NH2NH adsorbate on the mixed molybdenum/nitrogen termination of beta-Mo2N(001)
functional: rev-vdW-DF2
sum of net atomic Bader charges over the adsorbate: -0.47 e
adsorbate-induced work function change, one adsorbate per 1.08 nm²: -0.67 eV
top harmonic vibrational frequency of the adsorbed species: 3333 cm-1

one Pd atom on free-standing graphene with a single C vacancy under 4% biaxial tensile strain
functional: HSE06+rVV10 on r2SCAN+rVV10 geometries
remark: the same calculation in r2SCAN+rVV10 missed its lab check; the saddle is unconfirmed
energy at the top of the pass-through barrier, relative to the atom far from the sheet: -4.22 eV
energy of the penetration transition state referenced to the adatom on the pristine sheet: -2.78 eV

BuNH2 adsorbed on bare α-MoO3(010), coverage 0.77 per nm², intact
functional: r2SCAN+rVV10
closest bonding distance of adsorbate N to surface Mo: 2.29 angstrom
minimum H-bond length, adsorbate N-H···O (H···acceptor distance): 2.18 angstrom
largest Δd(C-N) on adsorption: 0.027 angstrom

bare Ru(0001), reaction Hf(OtBu)4 → Hf(OtBu)3* + OtBu* (Hf(OtBu)4 = tetrakis(tert-butoxo)hafnium) at a full inhibitor layer of butanethiol (bound by BuSH → C4H9S* + ½ H2; 5.7 per nm²), less one molecule per cell,, 1.57 nm² cell, gas at 10 Pa
functional: transition-state theory on rev-vdW-DF2//r2SCAN+rVV10
remark: not checked against measurements; from a constrained structure, not a true saddle; the inhibitors move aside, over an unknown barrier; with estimated vibrations
log10 of the rate constant from the adsorbed state in s⁻¹ at 250 °C: -55.2

Si3N4 (amorphous, surface NH2: 4.3 nm⁻², surface NH: 4.3 nm⁻²), etch step (*N)Si(OH)3 + H2O(g) → *NH + Si(OH)4(g) (H2O breaking the last Si-N back bond; once the site has reacted with 2 H2O), at the Si that starts bonded to O at 1.62, O at 1.64, O at 1.64 and N at 1.75 Å, whose 1.75 Å bond breaks, 1.16 nm² cell
functional: rev-vdW-DF2//r2SCAN+rVV10
remark: r2SCAN+rVV10 missed its lab check on barriers; its edge-sharing tetrahedra may be unusually reactive; one patch of a glass that a learned potential made; one site of one small amorphous model; the surface is metastable, as it has a lower form
activation energy from the adsorbed state: 1.52 eV
transition-state energy minus the sum of the isolated reactant energies: 1.06 eV
E(TS) − E(adsorbed products): 2.10 eV

cyclo-C(CH3)CH2CH2CH2CH/Al3Sc(111) (Al/Sc termination)
functional: rev-vdW-DF2
change in zero-point energy upon adsorption: 0.01 eV
sum of net atomic Bader charges over the adsorbate: -0.11 e
adsorbate-induced work function change, one adsorbate per 1.16 nm²: -0.52 eV
top harmonic vibrational frequency of the adsorbed species: 3062 cm-1

aqueous-phase [HfCl(OH)3(H2O)2], distorted octahedral, singlet
functional: B3LYP-D4/C-PCM with no outer waters
highest vibrational wavenumber in the harmonic approximation: 3845 cm-1

the product complex of the gas-phase protolysis Ir(CH2CHCH2)(CO)3 + HCl → IrCl(CO)3 + CH3CHCH2, singlet
functional: PBE0-D3(BJ)//ωB97X-D3(BJ)
remark: not checked against measurements
enthalpy change from the free reactants at 298 K: -93.3 kJ mol⁻¹

O vacancy with added F near the interface of orthorhombic Hf0.5Zr0.5O2(100) on amorphous SiO2, 0.7 Å into the orthorhombic Hf0.5Zr0.5O2 from interface 1
functional: HSE
remark: one site in one model
net spin moment, q = 0: 1 μB
nearest-neighbour distance of the F atom (F–Hf), q = 0: 2.119 angstrom
intrinsic atomic orbital charge, F atom, q = 0: -0.50 e
max. Hirshfeld spin per atom (Zr, q = 0): 0.55 μB

reaction of H3O⁺(aq) with the SiO2 model cluster Si(OH)3-OSi(OH)3 that hydrolyzes the Si–O bond, 3 further explicit waters, etchant at 1 mol/L, associative path
functional: ωB97M-V/C-PCM//B3LYP-D4
remark: this method missed its lab check; the change with temperature is unreliable; probably too high, as the hydronium must stay beside the bond
per-bond log10 TST rate (rate in s⁻¹) for 1 M etchant at T = 80 °C: -1.8
per-bond log10 TST rate (rate in s⁻¹) for 1 M etchant at T = 160 °C: -1.0

corundum (Al2O3), complex formed by Cl replacing O and a missing Al atom, charge +1, spin 1/2, about C1 symmetry, nucleus: O with 3 Al at 1.78 to 1.87 Å, 4.3 Å from the atom with the most spin
functional: HSE
remark: the ground state is unsure
isotropic part of the ¹⁷O hyperfine tensor: -6.27 MHz
axial component of the ¹⁷O hyperfine tensor, (A∥ − A_iso)/2: -4.39 MHz
¹⁷O quadrupole coupling constant: 3.80 MHz
EFG asymmetry parameter η: 0.48
net unpaired spin inside the atomic Voronoi polyhedron: 0.024 electrons
s contribution to the site's PAW-sphere spin magnetisation: 0.001 electrons

N2O(ads) on clean Ti(0001), coverage 0.84 per nm², reacted: split into N2 (on Ti) and O (on Ti), 1 N-O bond opened
functional: rev-vdW-DF2
remark: the same calculation in r2SCAN+rVV10 missed its lab check; the program warned about an electronic state; other products may be lower
adsorption energy of the reacted state relative to the gas-phase molecule (negative if exothermic): -10.22 eV